Calculated properties

decomposition of adsorbed BH2N(C(CH3)(NCH3))(CH3) to adsorbed N,N'-dimethylacetamidinate and adsorbed BH2 over Cu(111), Me-amd: N,N'-dimethylacetamidinate; r2SCAN+rVV10//rev-vdW-DF2 (remark: the same calculation in rev-vdW-DF2 missed its lab check; a lower, chelated state may have been missed); barrier height from the adsorbed reactant to the transition state: 1.11 eV
β-Si3N4, O_N-Si_N pair, charge -1, spin 1/2, on the N site with 3 Si at a mean 1.74 Å and the N site with 3 Si at a mean 1.74 Å, about C1 symmetry, nucleus: Si with 3 N at 1.75 to 1.76 Å and 1 Si at 2.19 Å, 2.86 Å from the atom with the most spin; DD-PBE0 on HSE06 geometries; N↑ − N↓ in the atom's Voronoi cell: 0.013 electrons
TaN (space group Fm-3m), free-standing 0.38 nm thick (111) film, 3 atomic layers, both faces Ta-terminated; PBEsol on rescaled r2SCAN geometries (remark: this method missed its lab check on elements' work functions); workfunction ϕ: 4.90 eV
4H-SiC (space group P6_3mc), Ge_Si-V_C pair, 4H polytype, charge -2, on the C site with 4 Si at 1.89 Å and the Si site with 4 C at 1.89 to 1.90 Å, atom: Si with 3 C at 2.05 to 2.14 Å, 2 Si at 2.47 Å and 1 Ge at 2.55 Å, 1.3 Å from the defect; r2SCAN ΔSCF (remark: such values missed their lab check; the frozen core may make Si's shifts 10 to 20% too large); Si 2p XPS chemical shift vs. the equivalent site in the defect-free crystal: -1.31 eV; Si 2p binding energy minus its site-averaged value in the defect-free lattice: -1.29 eV; initial-state contribution to the Si 2p core-level shift relative to the same site in the perfect crystal: -0.77 eV; screening contribution to the Si 2p binding-energy shift with respect to the corresponding site in the pristine crystal: -0.54 eV
oxygen vacancy close to the Ge(001)–GeO2 interface in structural model 2, 1.5 Å into the Ge from interface 1, total charge 0, reaction: Ge-Ge + H2 → Ge-H + H-Ge; DFT (r2SCAN) (remark: one path at one site in one model; not checked against measurements); forward activation energy: 2.47 eV
Mo–O bond-breaking reaction of MoO2(OH)-OMoO2OH (MoO3 cluster model) in water with NH2OH as the O-nucleophile, 3 additional explicit H₂O, etchant at 1 mol L⁻¹, path starting with binding of the new group at the metal center; r2SCAN-D4/SMD//B3LYP-D4 (remark: this method missed its lab check; the change with temperature is unreliable; the metal has fewer neighbors than in many solids, so may react far more easily than its film; the metal may hold too few waters; ωB97M-V's barriers on metals are below measured ones; forms with a further bridge, which can be much lower, were left out); log10 of the Eyring rate constant per bond (s⁻¹) at 80 °C and 1 M etchant: 7.5
HfO2 (space group Pca2_1), C_O-H_i pair, charge +1, at a 3-fold site of O, C1 symmetry, atom: the defect's H, with 1 C and 1 Hf as neighbours; DFT (r2SCAN); ∠C–H–Hf: 142 deg
gaseous AlMe2(NEt2), name: (diethylamido)dimethylaluminium; CCSD(T)//ωB97X-D3(BJ) (remark: not checked against measurements); adiabatic ionization energy: 7.59 eV
clean (111) surface of Cu2O, surface Cu atom (bonded to H and O; 1.1 Å below the adsorbate-free surface's top heavy atom; one of 3 alike) beside reacted trisilylamine (split into H8NSi3 (on Cu and O) and H (on Cu)), adsorbed at a surface density of 0.81 × 10¹⁴ per cm²; PBEsol ΔSCF on r2SCAN+rVV10 geometries (remark: its lab check passed, but had no case like this; another termination may be more stable; the surface is metastable, as it has a lower form; other products may be lower; less sure for a transition metal in a compound); Cu 2p3/2 binding energy shift relative to the substrate peak: 0.60 eV
gas-phase reaction NbF5(NCMe) → NbF5 + MeCN, NCMe: acetonitrile; a collision-limit estimate on ωB97M-V//PBE0-D3(BJ) (remark: not checked against measurements); log₁₀ of the upper-bound high-pressure-limit rate coefficient in s⁻¹ at 200 °C: 8.2; log₁₀ of the upper-bound high-pressure-limit rate coefficient in s⁻¹ at 300 °C: 9.7; log₁₀ of the upper-bound high-pressure-limit rate coefficient in s⁻¹ at 400 °C: 10.8
amorphous mixed oxide of indium, gallium and zinc in the atomic proportions 2:3:1, O atom (bonded to 2 In and 1 Ga; 3.65 Å from the defect) at an O vacancy (charge 0; the missing O was bonded to 1 In and 2 Ga; nearest metals In at 1.6 Å, Ga at 1.8 Å, Ga at 2.1 Å, In at 2.9 Å and In at 3.6 Å); DFT (r2SCAN) (remark: not checked against measurements; a learned potential made the glass; with the core hole its sign may differ); initial-state oxygen 1s core-electron binding energy minus its mean value in the film without defects: -0.27 eV; O 1s BE shift (initial state only, same atom, defective minus pristine): -0.22 eV
amorphous mixed oxide of indium, gallium and zinc in the atomic proportions 1:1:2, Ga atom (neighbours O at 1.81, 1.86, 1.87 and 1.88 Å; nearest metal Ga at 3.06 Å; 2.45 Å from the defect) at interstitial H (charge +1; as a hydroxyl; nearest metals Ga at 2.5 Å, Zn at 2.6 Å, Ga at 2.7 Å, In at 2.7 Å and In at 2.8 Å); HSE06 on r2SCAN geometries (remark: such values missed their lab check; a learned potential made the glass; includes a lasting rearrangement of the glass); ⁷¹Ga quadrupole coupling constant (C_Q): -12.1 MHz; ηQ: 0.68